DFT results

r²SCAN run on Ba3Ir4Si16 (space group I4/mmm, #139) finished: bare conduction-electron plasma energy Ep = 3.32 eV, minimum Drude plasma frequency over polarization directions = 2.99 eV, lowest plasmon frequency = 15.45 eV, localized surface plasmon resonance quality factor −ε1/ε2 at 633 nm = 0.08, solar absorptivity of the opaque material = 41 %, T_lum (film thickness 10 nm) = 31 %
r2SCAN+U+rVV10 run on KBaVCl6 (space group P-31c, #163) finished: Cl 3p electron count per atom (filled states) = 5.6, centroid of the occupied Cl 3p PDOS (E_VBM = 0) = -2.12 eV
r2SCAN + SOC run on HgZnTe2 (space group R3m, #160) finished: valence-band spin-splitting energy = 0.00 meV, spin-splitting coefficient αVB = 0.09 eV Å, spin splitting of the conduction band = 0.00 meV, coefficient α of the linear-in-k spin splitting in the conduction band = 0.36 eV Å
r²SCAN run on Sc4Pd2Pt3 (space group C2/m, #12) finished: Vzz(Pd) = -8.26 ×10²¹ V/m², Pd-site field-gradient asymmetry parameter = 0.73, absolute value of the nuclear quadrupole coupling constant of palladium = 132 MHz, highest nuclear quadrupole resonance frequency of palladium = 36.5 MHz
r²SCAN run on RbBi3O4I2 (space group Amm2) finished: a-axis electron effective mass = 0.35 m₀, conduction-band effective mass along b = 0.37 m₀, electron effective mass me* along the c direction = 6.1 m₀
r2SCAN+rVV10 run on GdBr3·6H2O (space group P2/c, #13) finished: nearest-neighbour O–H distance = 0.97 Å, nearest-neighbour H–Br distance = 2.26 Å, nearest-neighbour Gd–O distance = 2.36 Å
r2SCAN+U run on Na2SrVO(PO4)2 (space group Pnma, #62) finished: electron effective mass m* = 20.00 m₀
r²SCAN run on CePaN2Te (space group I4mm, #107) finished: hull distance = 0.0 meV per atom, cohesive energy (E_coh) = 6.38 eV/atom, mass density = 8.48 g cm⁻³, ΔEf with SOC = -1.946 eV/atom
HSE06 run on LiIrF6 (space group R-3, #148) finished: theoretical lowest direct bandgap = 1.93 eV
r2SCAN+rVV10 run on Sn6SbAs2Te3 (space group C2/m, #12) finished: optical reflectivity R at 450 nm = 76 %, optical reflectivity R at 550 nm = 71 %, optical reflectivity R at 633 nm = 74 %, optical reflectivity R at 650 nm = 75 %
r²SCAN run on PrMgNi4H4 (space group Pmn21, #31) finished: Pr-5d N(EF) per eV per Pr atom = 0.20, Ni-3d N(EF) per eV per Ni atom = 0.32, H-1s N(EF) per eV per H atom = 0.036
r²SCAN run on BaCuIrO5 (space group P-1) finished: second-order elastic constant C24 = 19.5 GPa, second-order elastic constant C25 = 4.9 GPa, second-order elastic constant C26 = -22.3 GPa, second-order elastic constant C34 = -39.2 GPa, second-order elastic constant C35 = -0.4 GPa, second-order elastic constant C36 = -2.3 GPa
r2SCAN+rVV10 run on GaI3 (space group P21/c, #14) finished: electron density-of-states effective mass = 4.0 m₀, effective density of states in the conduction band at 300 K = 2e+20 per cm³, splitting between the lowest and second-lowest conduction bands = 0.00 eV, mh = 2.2 m₀, hole density-of-states effective mass = 7.4 m₀, Nv at 300 K = 5.1e+20 per cm³
r²SCAN run on Ba3Ca2 (space group Cmcm, #63) finished: μ_0M_s = 0.003 T, spin polarization at the Fermi level = 17 %
r2SCAN+rVV10 run on KHg2GaBr4 (space group Fddd, #70) finished: Ga 4p electron count per atom (filled states) = 1.7, Br 4p electron count per atom (filled states) = 5.4, centroid of the occupied Br 4p PDOS (E_VBM = 0) = -2.00 eV
r2SCAN+U+rVV10 run on KCuMnCl5 (space group C2/c, #15) finished: m(Cu) = -0.52 μB, m(Mn) = 4.36 μB
r²SCAN run on Na2Pd(SO4)2 (space group P-1, #2) finished: nearest-neighbour S–O distance = 1.46 Å, nearest-neighbour Pd–O distance = 2.02 Å, nearest-neighbour Na–O distance = 2.35 Å
r²SCAN run on Zr2CrIn (space group P4/mmm, #123) finished: average Bader volume of Zr = 17.2 Å³, average Bader volume of Cr = 19.1 Å³, average Bader volume of In = 26.0 Å³
r2SCAN+rVV10 shifted to the HSE06 gap run on Rb4OBrCl (space group Cmcm, #63) finished: theoretical absorption onset energy minus bandgap = 0.67 eV, direct absorption onset at α = 10 μm⁻¹ = 5.82 eV, direct optical absorption coefficient α at λ = 589 nm = 0.58 per μm, maximum theoretical PV efficiency for a 0.5-micrometer-thick absorber (direct absorption only) = 15.2 %
r²SCAN run on PuRuSb (space group P-62m, #189) finished: nearest-neighbour Ru–Sb distance = 2.77 Å, nearest-neighbour Pu–Ru distance = 3.01 Å
r2SCAN+rVV10 run on NaTlCl2 (space group R-3m, #166) finished: theoretical direct gap Eg,dir with spin-orbit coupling included = 3.87 eV
r²SCAN run on Ca4Ag2ZnIn (space group R-3m) finished: ε″ (interband, 0.5 eV) = 117, ε″ (interband, 0.75 eV) = 24, ε″ (interband, 1 eV) = 8.1, ε″ (interband, 1.25 eV) = 4.6, ε″ (interband, 1.5 eV) = 3.5, ε″ (interband, 2 eV) = 3.2
r²SCAN run on Sc3AgO (space group Cmcm, #63) finished: D(EF) = 0.82 per eV per atom
r²SCAN run on CaLa2Cu4Si4 (space group Immm, #71) finished: optical reflectivity R at 450 nm = 41 %, optical reflectivity R at 550 nm = 42 %, optical reflectivity R at 633 nm = 49 %, optical reflectivity R at 650 nm = 51 %